Simulation summary

When Si<sub>6</sub>C<sub>5</sub> (space group C2/m) is calculated with PBEsol, the D(E) averaged from about 0.4 eV below to about 0.4 eV above E<sub>F</sub> is 0.236 states/eV per atom.

When TaSi<sub>7</sub>C<sub>8</sub> (space group R3m) is calculated with GFN1-xTB (tight binding), the D(E) averaged from about 0.4 eV below to about 0.4 eV above E<sub>F</sub> is 0.190 states/eV per atom.

When PdCoFe<sub>2</sub> (space group Amm2) (on the lattice of Fe2CoNi) is calculated with PBE, the D(E) averaged from about 0.4 eV below to about 0.4 eV above E<sub>F</sub> is 0.933 states/eV per atom, the spin polarisation in the vicinity of the Fermi level is -40.57 % and the maximum site-projected spin moment is 2.725 Bohr magnetons.

When Co<sub>2</sub>W<sub>2</sub>CS (space group Pmn2<sub>1</sub>) is calculated with PBE, the D(E) averaged from about 0.4 eV below to about 0.4 eV above E<sub>F</sub> is 0.635 states/eV per atom.

When HfZr2CN2 (space group C2/m) (+1% biaxial strain in the (001) plane, other dimensions held) is calculated with PBE, the D(E) averaged from about 0.4 eV below to about 0.4 eV above E<sub>F</sub> is 0.279 states/eV per atom.

When PbGe11 (space group P3m1) is calculated with GFN1-xTB (tight binding), the D(E) averaged from about 0.4 eV below to about 0.4 eV above E<sub>F</sub> is 0.125 states/eV per atom, the Hill shear modulus is 25.10 GPa, the polycrystalline Young's modulus (Hill) is 66.62 GPa, the C11 is 96.95 GPa, the C12 is 50.45 GPa and the C13 is 42.34 GPa.

We ran PBEsol on AlTi<sub>3</sub>C<sub>2</sub> MAX phase (+0.5% biaxial strain in the (0001) plane) and found that its D(E) averaged from about 0.4 eV below to about 0.4 eV above E<sub>F</sub> is 0.320 states/eV per atom, its strain-induced change in total energy is 0.780 meV/atom and its average in-plane stress (σ<sub>xx</sub> + σ<sub>yy</sub>)/2 (tensile > 0) is 2.046 GPa.

When RuTaN<sub>2</sub> (space group P-3m1) is calculated with PBE, the D(E) averaged from about 0.4 eV below to about 0.4 eV above E<sub>F</sub> is 0.595 states/eV per atom, the Hill shear modulus is 125.4 GPa, the polycrystalline Young's modulus (Hill) is 330.8 GPa, the C11 is 420.1 GPa, the C12 is 222.8 GPa and the C13 is 219.3 GPa.

We ran PBEsol on HfTi2TaO8 (space group Imm2) and found that its D(E) averaged from about 0.4 eV below to about 0.4 eV above E<sub>F</sub> is 0.426 states/eV per atom, its spin polarisation in the vicinity of the Fermi level is 45.82 % and its maximum site-projected spin moment is 0.418 Bohr magnetons.

We ran PBEsol on NiHgF3 (space group Pm-3m) (spins alternating (110) planes) (remark: doubtful) and found that its D(E) averaged from about 0.4 eV below to about 0.4 eV above E<sub>F</sub> is 0.459 states/eV per atom.

When AlB<sub>3</sub>As<sub>4</sub> (space group Imm2) is calculated with r2SCAN+D3(BJ) (remark: doubtful: the average over energy may be far from the value at the Fermi level itself, and can even change the other way), the D(E) averaged from about 0.4 eV below to about 0.4 eV above E<sub>F</sub> is 0.138 states/eV per atom.

When Au<sub>3</sub>PdSr<sub>2</sub>Ge<sub>4</sub> (space group Ibam) (Ibam order with 50% unlike pairs) is calculated with r2SCAN, the D(E) averaged from about 0.4 eV below to about 0.4 eV above E<sub>F</sub> is 0.372 states/eV per atom and the relative energy E<sub>rel</sub> (reference: C222 ordering) is 0.030 meV/atom.